First-principles data

Within r2SCAN on HSE06 geometries, N_O in theta-aluminum(III) oxide (charge +2, spin 1/2, on the O site with 3 Al at a mean 1.83 Å, about C1 symmetry, nucleus: O with 3 Al at 1.73 to 1.87 Å, 2.7 Å from the atom with the most spin) (remark: in a test radical the isotropic part was over 25% off the all-electron value) is found to have a ¹⁷O Fermi contact term of -8.16 MHz and a uniaxial hyperfine constant b of the oxygen-17 nucleus (A∥ = a + 2b) of -4.86 MHz.
Within PBEsol on HSE06 geometries, Oᵢ in InGaZnO₄ (indium gallium zinc oxide) (P2/m, No. 10) (Ga and Zn ordered in rows, charge +1, spin 1/2, about Cs symmetry, nucleus: O with 1 O at 1.31 Å and 2 In at 2.27 Å, part of the defect, 1.31 Å from the atom with the most spin) (remark: the state is in doubt) is found to have a ¹⁷O Fermi contact term of -15.9 MHz, a uniaxial hyperfine constant b of the oxygen-17 nucleus (A∥ = a + 2b) of -63.9 MHz, a ¹⁷O NQCC of 14.5 MHz and an atomic spin population (Voronoi partitioning) of 0.365 electrons.
Ni_Ga in β-gallium sesquioxide (C2/m, No. 12) (charge 0, spin 1/2, on the Ga site with 6 O at a mean 2.00 Å, about C1 symmetry, nucleus: O with 3 Ga at 1.88 to 2.13 Å and 1 Ni at 1.89 Å, 1.89 Å from the atom with the most spin) was studied in r2SCAN on HSE06 geometries (remark: in a test radical the isotropic part was over 25% off the all-electron value), where its ¹⁷O Fermi contact term equals -5.51 MHz and its uniaxial hyperfine constant b of the oxygen-17 nucleus (A∥ = a + 2b) equals 3.68 MHz.
As_O in m-zirconium(IV) oxide (charge +2, spin 1/2, on the O site with 3 Zr at a mean 2.09 Å, about C1 symmetry, nucleus: O with 4 Zr at 2.14 to 2.31 Å, 2.81 Å from the atom with the most spin) was studied in PBEsol on HSE06 geometries (remark: this charge is never the stable one), where its ¹⁷O Fermi contact term equals -14.4 MHz, its uniaxial hyperfine constant b of the oxygen-17 nucleus (A∥ = a + 2b) equals -6.15 MHz, its ¹⁷O NQCC equals 0.69 MHz and its atomic spin population (Voronoi partitioning) equals 0.047 electrons.
Within DD-PBE0 on HSE06 geometries, Nᵢ in monoclinic hafnium(IV) oxide (P2₁/c, No. 14) (charge 0, spin 1/2, about C1 symmetry, nucleus: O with 3 Hf at 2.04 to 2.11 Å, 3.18 Å from the atom with the most spin) is found to have a ¹⁷O Fermi contact term of -2.15 MHz, a uniaxial hyperfine constant b of the oxygen-17 nucleus (A∥ = a + 2b) of -0.97 MHz and an atomic spin population (Voronoi partitioning) of 0.004 electrons.
Ptᵢ in α-quartz silicon(IV) oxide (P3₂21, No. 154) (charge -1, spin 1/2, about C1 symmetry, nucleus: O with 2 Si at 1.61 to 1.72 Å, 2.84 Å from the atom with the most spin) was studied in HSE06 hybrid DFT (remark: this charge is never the stable one), where its ¹⁷O Fermi contact term equals -22.5 MHz, its uniaxial hyperfine constant b of the oxygen-17 nucleus (A∥ = a + 2b) equals -7.84 MHz, its ¹⁷O NQCC equals -4.25 MHz, its ηQ equals 0.64, its atomic spin population (Voronoi partitioning) equals 0.047 electrons and its l = 0 projected spin population in the atom's PAW sphere equals 0.003 electrons.
Within DD-PBE0 on HSE06 geometries, N_O in anatase titanium(IV) oxide (I4₁/amd, No. 141) (charge 0, spin 1/2, about C2v symmetry, nucleus: O with 3 Ti at 1.91 to 1.97 Å, 3.83 Å from the atom with the most spin, mean of 2 alike) (remark: this charge is never the stable one) is found to have a ¹⁷O Fermi contact term of 1.74 MHz, a uniaxial hyperfine constant b of the oxygen-17 nucleus (A∥ = a + 2b) of 0.27 MHz, a ¹⁷O NQCC of -0.92 MHz and an atomic spin population (Voronoi partitioning) of 0.000 electrons.
Within DD-PBE0 on HSE06 geometries, V_Zn in B4 zinc monoxide (charge 0, spin 1, about Cs symmetry, nucleus: O with 4 Zn at 1.96 to 1.98 Å, 3.02 Å from the atom with the most spin, mean of 2 alike) is found to have a ¹⁷O Fermi contact term of -1.65 MHz, a uniaxial hyperfine constant b of the oxygen-17 nucleus (A∥ = a + 2b) of -2.78 MHz, a ¹⁷O NQCC of -0.52 MHz and an atomic spin population (Voronoi partitioning) of 0.029 electrons.
Within DD-PBE0 on HSE06 geometries, C_O in rutile tin(IV) oxide (P4₂/mnm, No. 136) (charge -1, spin 1/2, about C2v symmetry, nucleus: O with 3 Sn at 1.99 to 2.12 Å, 2.72 Å from the atom with the most spin) is found to have a ¹⁷O Fermi contact term of 7.29 MHz, a uniaxial hyperfine constant b of the oxygen-17 nucleus (A∥ = a + 2b) of -1.38 MHz, a ¹⁷O NQCC of 5.81 MHz and an atomic spin population (Voronoi partitioning) of 0.002 electrons.
Within r2SCAN on HSE06 geometries, Ti_Hf in HfZrO₄ (hafnium zirconate) (Pc, No. 7) (polar orthorhombic phase, Hf and Zr in alternate (001) planes, charge -1, spin 1/2, about C1 symmetry, nucleus: O with 1 Hf at 2.01 Å, 1 Zr at 2.11 Å and 1 Ti at 2.13 Å, 2.13 Å from the atom with the most spin) (remark: in a test radical the isotropic part was over 25% off the all-electron value) is found to have a ¹⁷O Fermi contact term of -0.78 MHz and a uniaxial hyperfine constant b of the oxygen-17 nucleus (A∥ = a + 2b) of -1.38 MHz.
The Al_Si–Oᵢ center in β-trisilicon tetranitride (charge +1, spin 1, about C1 symmetry, nucleus: O with 1 N at 1.45 Å and 1 Al at 1.92 Å, part of the defect, 3.63 Å from the atom with the most spin) was studied in PBEsol on HSE06 geometries, where its ¹⁷O Fermi contact term equals -8.05 MHz, its uniaxial hyperfine constant b of the oxygen-17 nucleus (A∥ = a + 2b) equals -27.4 MHz and its atomic spin population (Voronoi partitioning) equals 0.328 electrons.
Within DD-PBE0 on HSE06 geometries, a vacancy of O in ZrSiO4 (I41/amd) (charge -1, spin 1/2, about Cs symmetry, nucleus: O with 1 Si at 1.61 Å and 2 Zr at 2.20 to 2.21 Å, 2.21 Å from the atom with the most spin, mean of 2 alike) is found to have a ¹⁷O Fermi contact term of 4.68 MHz, a uniaxial hyperfine constant b of the oxygen-17 nucleus (A∥ = a + 2b) of -2.18 MHz and an atomic spin population (Voronoi partitioning) of 0.044 electrons.